AlGaN<sub>2</sub> (space group P3m1) / DFT (PBEsol) / calculated smallest direct gap 2.729 eV